Relaxed structures from a DFT study of Mg on Si's site at the perfect screw dislocation in Si (Fd-3m)

They can include metastable forms and reference structures, such as a clean host or a free molecule. Learned potentials proposed many of the starting structures, and made any amorphous part.

The defect in the dipole's cell (MgSi575, charge -1, net moment 1 μB), relaxed in r2SCAN:
576
Lattice="20.3435 -18.8596 1.9249 19.8426 18.8596 -1.9245 0 0 15.3992" pbc="T T T"
Si 28.891 9.814 -0.952
Si 13.281 8.971 -0.699
Si 26.658 9.065 -0.735
Si 13.28 6.614 -0.63
Si 15.501 9.779 -0.555
Si 24.409 13.012 -0.573
Si 17.765 5.878 -0.461
Si 24.445 5.919 -0.531
Si 19.984 6.684 -0.45
Si 19.972 9.041 -0.492
Si 22.194 9.846 -0.534
Si 15.495 12.139 -0.526
Si 22.186 12.205 -0.482
Si 17.716 12.938 -0.443
Si 17.794 3.523 -0.322
Si 17.69 15.293 -0.314
Si 19.904 16.106 -0.288
Si 13.571 -0.453 0.047
Si 15.736 0.363 -0.032
Si 39.062 0.388 0.016
Si 19.849 18.458 -0.037
Si 5.593 0.441 0.083
Si 24.65 -3.505 0.392
Si 13.503 -2.811 0.359
Si 5.485 2.785 0.36
Si 34.529 3.48 0.404
Si 26.871 -2.698 0.527
Si 28.766 0.551 0.485
Si 32.313 2.661 0.545
Si 11.318 -3.701 0.645
Si 7.718 3.507 0.608
Si 11.306 -6.02 0.721
Si 7.711 5.881 0.703
Si 29.151 -6.671 0.835
Si 30.015 6.673 0.853
Si 30.021 9.032 0.926
Si 9.053 -6.686 1.046
Si 9.927 6.648 1.048
Si 9.927 9.011 0.967
Si 31.374 -5.925 1.189
Si 27.761 6.012 1.18
Si 12.166 9.746 1.193
Si 25.545 9.852 1.237
Si 31.366 -3.562 1.269
Si 12.207 2.677 1.349
Si 27.752 3.695 1.26
Si 14.412 5.842 1.34
Si 25.543 12.216 1.301
Si 6.76 -2.664 1.381
Si 16.633 6.648 1.438
Si 23.326 6.706 1.403
Si 16.624 9.006 1.387
Si 23.318 9.064 1.373
Si 18.846 9.808 1.432
Si 14.381 12.91 1.397
Si 4.541 -3.485 1.503
Si 33.586 -2.798 1.537
Si 25.57 2.792 1.538
Si 14.429 3.485 1.489
Si 21.106 5.904 1.481
Si 18.834 12.164 1.476
Si 21.053 12.969 1.467
Si 10.287 -0.549 1.604
Si 18.918 2.737 1.637
Si 21.13 3.547 1.613
Si 21.022 15.323 1.608
Si 25.496 0.43 1.847
Si 23.332 -0.381 1.921
Si 33.531 -0.45 1.865
Si 2.196 0.416 1.912
Si 12.407 0.353 1.883
Si 18.988 0.386 1.897
Si 35.738 0.36 1.941
Si 16.782 -0.43 1.95
Si 6.675 -0.34 2.03
Si 19.157 -16.119 2.186
Si 21.368 -15.305 2.206
Si 21.28 -3.539 2.206
Si 16.831 -2.783 2.183
Si 21.349 -12.95 2.335
Si 19.09 -6.699 2.338
Si 21.308 -5.894 2.346
Si 14.62 -3.587 2.289
Si 23.49 -2.724 2.25
Si 35.662 2.707 2.276
Si 4.36 3.573 2.287
Si 16.884 -12.215 2.378
Si 23.567 -12.148 2.409
Si 16.877 -9.858 2.427
Si 23.568 -9.79 2.44
Si 19.098 -9.055 2.382
Si 14.631 -5.941 2.421
Si 14.663 -13.019 2.473
Si 25.793 -6.627 2.51
Si 10.154 -2.773 2.513
Si 12.413 -9.086 2.627
Si 25.788 -8.983 2.576
Si 12.416 -6.739 2.633
Si 28.041 -3.489 2.571
Si 31.152 3.496 2.579
Si 28.03 -5.86 2.695
Si 8.814 2.865 2.655
Si 31.15 5.858 2.708
Si 8.71 0.559 2.933
Si 28.75 0.607 2.931
Si 28.892 9.834 2.905
Si 7.933 -5.865 3.038
Si 11.062 5.844 3.041
Si 32.515 -6.767 3.108
Si 28.898 2.913 3.124
Si 26.657 9.089 3.146
Si 7.945 -3.496 3.157
Si 30.253 -2.765 3.194
Si 11.063 3.479 3.182
Si 13.29 6.621 3.228
Si 26.654 6.737 3.157
Si 13.285 8.978 3.162
Si 24.437 5.935 3.33
Si 15.505 9.779 3.3
Si 22.192 9.839 3.314
Si 15.497 12.136 3.334
Si 24.406 13 3.266
Si 17.759 5.871 3.387
Si 19.979 6.678 3.397
Si 19.97 9.035 3.356
Si 22.184 12.197 3.365
Si 17.716 12.939 3.411
Si 34.71 -3.593 3.452
Si 3.389 -2.718 3.486
Si 15.568 2.7 3.474
Si 17.784 3.514 3.525
Si 24.451 3.579 3.455
Si 17.689 15.295 3.548
Si 36.923 -2.786 3.559
Si 22.241 2.77 3.562
Si 19.901 16.107 3.57
Si 3.241 -0.378 3.826
Si 36.893 -0.432 3.811
Si 26.728 -0.336 3.751
Si 15.61 0.357 3.829
Si 22.272 0.419 3.825
Si 19.838 18.457 3.844
Si 13.384 -0.457 3.931
Si 20.089 -0.402 3.854
Si 5.406 0.435 3.902
Si 32.505 0.362 3.877
Si 39.093 0.384 3.851
Si 22.493 -16.094 4.104
Si 18.034 -15.342 4.147
Si 17.949 -3.569 4.123
Si 20.158 -2.755 4.099
Si 30.384 -0.548 4.136
Si 24.634 -3.489 4.237
Si 13.492 -2.801 4.209
Si 5.472 2.793 4.212
Si 18.009 -12.986 4.282
Si 24.688 -12.933 4.336
Si 20.229 -12.179 4.27
Si 20.222 -9.822 4.309
Si 22.444 -9.019 4.35
Si 15.754 -6.725 4.333
Si 22.438 -6.66 4.296
Si 17.972 -5.924 4.256
Si 34.523 3.49 4.261
Si 13.539 -12.237 4.443
Si 15.757 -9.081 4.367
Si 24.659 -5.852 4.39
Si 26.853 -2.669 4.353
Si 32.301 2.686 4.404
Si 26.911 -12.153 4.505
Si 13.539 -9.884 4.506
Si 26.912 -9.798 4.516
Si 11.259 -3.523 4.46
Si 7.658 3.681 4.494
Si 11.266 -5.897 4.558
Si 7.67 5.999 4.567
Si 29.147 -6.689 4.683
Si 30.016 6.664 4.698
Si 29.141 -9.048 4.76
Si 9.93 9.017 4.816
Si 30.019 9.025 4.771
Si 9.05 -6.663 4.905
Si 9.924 6.661 4.891
Si 31.4 -6.024 5.006
Si 27.788 5.928 5.041
Si 31.404 -3.701 5.065
Si 27.79 3.57 5.134
Si 12.164 9.759 5.055
Si 25.528 9.882 5.093
Si 6.77 -2.695 5.202
Si 12.217 2.648 5.228
Si 14.412 5.831 5.197
Si 16.627 9 5.24
Si 23.311 9.071 5.227
Si 25.528 12.233 5.159
Si 4.547 -3.502 5.341
Si 14.437 3.469 5.348
Si 21.098 5.91 5.334
Si 16.635 6.641 5.291
Si 23.316 6.714 5.26
Si 18.849 9.806 5.283
Si 18.84 12.164 5.326
Si 14.376 12.916 5.253
Si 21.061 12.972 5.317
Si 33.589 -2.812 5.38
Si 25.572 2.794 5.384
Si 8.691 0.531 5.455
Si 18.911 2.739 5.486
Si 21.122 3.555 5.467
Si 21.035 15.329 5.457
Si 33.653 -0.453 5.716
Si 6.571 -0.371 5.736
Si 18.97 0.387 5.733
Si 25.627 0.442 5.663
Si 16.781 -0.432 5.76
Si 23.421 -0.373 5.758
Si 2.2 0.413 5.814
Si 35.823 0.358 5.784
Si 12.304 0.324 5.878
Si 19.166 -16.125 6.033
Si 16.827 -2.783 6.026
Si 21.377 -15.315 6.053
Si 14.617 -3.591 6.136
Si 21.28 -3.533 6.057
Si 23.491 -2.719 6.103
Si 35.672 2.7 6.118
Si 4.357 3.57 6.143
Si 21.353 -12.96 6.184
Si 16.883 -12.211 6.23
Si 19.098 -9.052 6.234
Si 19.09 -6.696 6.191
Si 21.308 -5.89 6.197
Si 14.661 -13.013 6.331
Si 23.572 -12.158 6.259
Si 16.877 -9.854 6.278
Si 23.564 -9.802 6.288
Si 14.632 -5.945 6.262
Si 12.407 -9.083 6.449
Si 25.791 -9.022 6.418
Si 12.409 -6.727 6.435
Si 25.783 -6.66 6.351
Si 28.001 -3.512 6.387
Si 8.823 2.754 6.363
Si 31.126 3.485 6.443
Si 28.008 -5.879 6.536
Si 10.164 -2.88 6.507
Si 30.365 -0.594 6.634
Si 31.135 5.855 6.56
Si 10.269 -0.575 6.783
Si 28.889 9.824 6.75
Si 7.916 -5.858 6.898
Si 30.249 -2.903 6.908
Si 11.044 5.846 6.885
Si 32.507 -6.753 6.983
Si 7.915 -3.494 7.036
Si 28.899 2.794 7.045
Si 11.031 3.478 7.005
Si 26.648 6.746 6.972
Si 13.281 8.972 7.012
Si 26.652 9.09 6.976
Si 13.28 6.614 7.075
Si 15.502 9.777 7.149
Si 24.41 13.012 7.132
Si 17.766 5.878 7.242
Si 24.438 5.934 7.174
Si 19.973 9.041 7.211
Si 22.195 9.847 7.17
Si 15.496 12.135 7.183
Si 22.186 12.205 7.221
Si 34.693 -3.586 7.314
Si 3.411 -2.72 7.33
Si 15.585 2.706 7.335
Si 24.456 3.579 7.307
Si 19.985 6.685 7.254
Si 17.716 12.937 7.259
Si 36.908 -2.784 7.417
Si 22.244 2.771 7.408
Si 17.796 3.524 7.383
Si 17.691 15.292 7.393
Si 19.904 16.106 7.414
Si 32.382 0.312 7.591
Si 22.286 0.418 7.648
Si 3.372 -0.377 7.688
Si 20.082 -0.4 7.692
Si 26.621 -0.398 7.669
Si 36.866 -0.435 7.699
Si 15.738 0.365 7.674
Si 39.056 0.383 7.716
Si 19.842 18.457 7.666
Si 13.573 -0.45 7.751
Si 5.596 0.44 7.786
Si 28.725 0.551 7.834
Si 22.488 -16.094 7.967
Si 18.039 -15.341 7.991
Si 17.946 -3.563 7.973
Si 20.158 -2.752 7.95
Si 18.011 -12.987 8.128
Si 20.229 -12.183 8.116
Si 22.431 -6.671 8.144
Si 17.967 -5.919 8.107
Si 24.624 -3.517 8.08
Si 13.506 -2.809 8.06
Si 5.486 2.785 8.061
Si 34.519 3.469 8.098
Si 24.688 -12.935 8.196
Si 20.22 -9.828 8.157
Si 15.752 -9.08 8.218
Si 22.439 -9.027 8.197
Si 15.748 -6.722 8.185
Si 24.65 -5.876 8.234
Si 26.837 -2.724 8.212
Si 32.3 2.645 8.224
Si 13.525 -12.227 8.294
Si 11.32 -3.698 8.345
Si 7.718 3.508 8.309
Si 26.904 -12.136 8.403
Si 13.524 -9.862 8.353
Si 26.905 -9.788 8.394
Si 11.307 -6.016 8.421
Si 7.711 5.883 8.403
Si 29.14 -6.687 8.525
Si 29.143 -9.047 8.61
Si 30.02 6.679 8.551
Si 30.023 9.036 8.624
Si 9.054 -6.679 8.748
Si 9.926 6.653 8.748
Si 9.925 9.017 8.668
Si 31.366 -5.937 8.85
Si 31.346 -3.585 8.932
Si 27.77 6.01 8.872
Si 12.157 9.774 8.893
Si 27.771 3.69 8.951
Si 14.411 5.846 9.046
Si 25.546 9.854 8.951
Si 25.543 12.218 9.009
Si 6.761 -2.663 9.082
Si 12.206 2.679 9.05
Si 16.633 6.649 9.141
Si 23.327 6.71 9.112
Si 16.624 9.006 9.091
Si 23.319 9.067 9.079
Si 18.845 9.809 9.135
Si 14.371 12.924 9.094
Si 4.542 -3.485 9.206
Si 33.556 -2.796 9.238
Si 25.586 2.797 9.229
Si 14.428 3.488 9.193
Si 21.108 5.905 9.187
Si 18.834 12.165 9.178
Si 21.052 12.97 9.169
Si 10.287 -0.548 9.305
Si 18.922 2.737 9.341
Si 21.134 3.549 9.321
Si 21.023 15.324 9.31
Si 25.538 0.438 9.54
Si 23.362 -0.379 9.622
Si 33.444 -0.447 9.556
Si 2.191 0.415 9.613
Si 12.407 0.355 9.584
Si 18.992 0.387 9.611
Si 35.676 0.352 9.621
Si 16.786 -0.43 9.658
Si 6.677 -0.339 9.732
Si 19.152 -16.125 9.888
Si 21.363 -15.312 9.906
Si 21.287 -3.537 9.908
Si 16.835 -2.783 9.886
Si 21.342 -12.959 10.035
Si 19.091 -6.699 10.038
Si 21.31 -5.893 10.047
Si 14.622 -3.586 9.991
Si 23.5 -2.724 9.954
Si 35.644 2.701 9.978
Si 4.359 3.573 9.988
Si 16.879 -12.22 10.077
Si 23.558 -12.161 10.108
Si 16.875 -9.861 10.126
Si 23.554 -9.808 10.139
Si 19.097 -9.056 10.082
Si 14.633 -5.94 10.121
Si 14.656 -13.026 10.17
Si 25.764 -6.668 10.204
Si 27.987 -3.577 10.226
Si 10.154 -2.771 10.214
Si 12.415 -9.085 10.326
Si 25.769 -9.012 10.275
Si 12.418 -6.737 10.332
Si 28.815 0.551 10.254
Si 31.166 3.489 10.267
Si 27.987 -5.916 10.381
Si 8.814 2.868 10.356
Si 31.156 5.851 10.399
Si 8.711 0.562 10.634
Si 28.895 9.828 10.607
Si 7.934 -5.864 10.741
Si 30.153 -2.802 10.744
Si 11.06 5.85 10.742
Si 32.495 -6.73 10.808
Si 28.933 2.817 10.769
Si 7.946 -3.495 10.858
Si 11.062 3.484 10.882
Si 13.284 6.637 10.928
Si 26.674 6.706 10.866
Si 13.276 9 10.862
Si 26.666 9.067 10.851
Si 24.448 5.927 11.031
Si 15.501 9.787 10.998
Si 22.191 9.84 11.017
Si 15.49 12.145 11.029
Si 24.406 13.002 10.97
Si 17.759 5.871 11.088
Si 19.979 6.679 11.099
Si 19.969 9.036 11.057
Si 22.184 12.198 11.067
Si 17.71 12.946 11.109
Si 34.695 -3.579 11.151
Si 3.39 -2.717 11.187
Si 15.568 2.699 11.174
Si 17.784 3.514 11.227
Si 24.472 3.571 11.156
Si 17.684 15.303 11.243
Si 36.91 -2.779 11.257
Si 22.259 2.766 11.264
Si 19.897 16.11 11.268
Si 26.841 -0.351 11.395
Si 3.239 -0.377 11.526
Si 36.852 -0.425 11.501
Si 15.608 0.357 11.53
Si 22.312 0.415 11.534
Si 39.064 0.384 11.544
Si 19.827 18.461 11.534
Si 13.382 -0.458 11.632
Si 20.117 -0.401 11.56
Si 5.405 0.437 11.602
Si 32.461 0.424 11.571
Si 22.492 -16.095 11.805
Si 18.02 -15.348 11.844
Si 17.957 -3.568 11.825
Si 20.169 -2.753 11.803
Si 24.659 -3.485 11.937
Si 13.491 -2.802 11.909
Si 5.473 2.795 11.912
Si 18.005 -12.989 11.981
Si 24.687 -12.933 12.036
Si 20.225 -12.181 11.969
Si 20.221 -9.822 12.01
Si 22.444 -9.018 12.049
Si 15.758 -6.723 12.033
Si 22.443 -6.657 11.998
Si 17.976 -5.922 11.957
Si 26.893 -2.681 12.036
Si 34.527 3.52 11.963
Si 13.543 -12.237 12.143
Si 15.759 -9.079 12.067
Si 24.668 -5.852 12.089
Mg 30.183 -0.581 12.127
Si 32.323 2.711 12.106
Si 26.911 -12.151 12.207
Si 13.54 -9.885 12.203
Si 26.912 -9.796 12.218
Si 11.259 -3.525 12.16
Si 7.658 3.685 12.196
Si 11.266 -5.9 12.258
Si 7.672 6.003 12.269
Si 29.141 -6.677 12.378
Si 30.027 6.644 12.396
Si 29.141 -9.037 12.461
Si 9.93 9.029 12.517
Si 30.021 9.009 12.47
Si 9.051 -6.668 12.606
Si 9.924 6.67 12.593
Si 31.379 -5.954 12.703
Si 31.354 -3.611 12.722
Si 27.82 5.849 12.734
Si 27.842 3.46 12.838
Si 12.156 9.791 12.756
Si 25.532 9.872 12.791
Si 6.77 -2.695 12.902
Si 12.216 2.649 12.926
Si 14.41 5.833 12.891
Si 16.624 9.004 12.937
Si 23.314 9.065 12.926
Si 25.53 12.226 12.857
Si 14.371 12.932 12.946
Si 4.547 -3.501 13.042
Si 14.435 3.47 13.044
Si 21.101 5.906 13.032
Si 16.632 6.644 12.989
Si 23.321 6.707 12.958
Si 18.847 9.809 12.981
Si 18.837 12.167 13.022
Si 21.058 12.974 13.015
Si 33.561 -2.773 13.062
Si 25.599 2.774 13.08
Si 8.69 0.532 13.154
Si 18.914 2.737 13.184
Si 21.127 3.551 13.162
Si 21.033 15.331 13.153
Si 25.74 0.43 13.348
Si 6.571 -0.371 13.435
Si 33.609 -0.413 13.396
Si 18.976 0.385 13.428
Si 16.785 -0.435 13.456
Si 23.499 -0.376 13.457
Si 2.191 0.416 13.509
Si 35.795 0.359 13.489
Si 12.301 0.324 13.577
Si 19.158 -16.124 13.731
Si 16.828 -2.785 13.725
Si 21.371 -15.315 13.751
Si 14.617 -3.594 13.835
Si 21.299 -3.527 13.759
Si 23.519 -2.719 13.807
Si 35.668 2.704 13.816
Si 4.356 3.574 13.842
Si 21.353 -12.958 13.883
Si 16.892 -12.196 13.93
Si 19.104 -9.043 13.935
Si 19.098 -6.688 13.892
Si 21.318 -5.884 13.899
Si 14.676 -12.992 14.034
Si 23.572 -12.154 13.958
Si 16.885 -9.843 13.978
Si 23.568 -9.797 13.988
Si 14.632 -5.948 13.962
Si 12.408 -9.09 14.149
Si 25.796 -9.013 14.12
Si 12.408 -6.733 14.134
Si 25.795 -6.649 14.055
Si 28.031 -3.493 14.099
Si 8.823 2.754 14.062
Si 28.021 -5.861 14.241
Si 10.162 -2.882 14.206
Si 31.131 3.469 14.153
Si 31.138 5.84 14.267
Si 10.267 -0.577 14.482
Si 7.916 -5.861 14.597
Si 11.044 5.846 14.583
Si 32.492 -6.709 14.681
Si 7.914 -3.496 14.736
Si 30.27 -2.854 14.654
Si 30.378 -0.535 14.706
Si 11.032 3.478 14.703
Si 26.662 6.713 14.654
Si 28.926 2.727 14.82
Si 34.686 -3.569 14.987
Si 3.409 -2.718 15.028
Si 15.584 2.704 15.03
Si 24.463 3.562 14.998
Si 36.905 -2.776 15.111
Si 22.247 2.764 15.102
Si 22.303 0.41 15.327
Si 3.368 -0.375 15.383
Si 20.092 -0.402 15.38
Si 26.685 -0.372 15.425
Si 36.873 -0.427 15.389
Si 32.44 0.334 15.361
Si 20.159 -2.753 15.645
Si 22.486 -16.09 15.664
Si 18.035 -15.338 15.691
Si 17.946 -3.563 15.671
Si 18.014 -12.983 15.828
Si 20.231 -12.179 15.816
Si 22.441 -6.663 15.847
Si 17.967 -5.919 15.805
Si 24.69 -12.93 15.895
Si 20.225 -9.823 15.857
Si 15.752 -9.079 15.918
Si 22.446 -9.019 15.898
Si 15.747 -6.723 15.885
Si 24.663 -5.863 15.938
Si 13.526 -12.228 15.997
Si 26.906 -12.13 16.104
Si 13.523 -9.864 16.055
Si 26.911 -9.779 16.095
Si 29.146 -9.035 16.315
